Calculations on a regular C-C bond with added F near the interface of SiO2 on the polar faces of 4H-SiC (model 4) (1.1 Å into the 4H-SiC from interface 1, the Si face, (0001), of 4H-SiC against SiO2) with TASK (remark: one site in one model; shallow levels aren't counted; the passivant doesn't stay bonded at the defect; the defect moves or rebonds away from this site) yield a most stable defect charge state at the valence-band edge of 4H-SiC of 1 e and a lowest-formation-energy charge state at the 4H-SiC conduction band minimum of -1 e.
Calculations on interstitial H near the interface of Al2O3 on 4H-SiC(0001) (5.2 Å into the 4H-SiC from interface 1, the Si face, (0001), of 4H-SiC against Al2O3, bonded to 1 C + 1 Si at charge +1, bonded to 4 Si at charge -1) with DFT-HSE06 (remark: one site in one model; shallow levels aren't counted) yield a most stable defect charge state at the valence-band edge of 4H-SiC of 1 e and a lowest-formation-energy charge state at the 4H-SiC conduction band minimum of -1 e.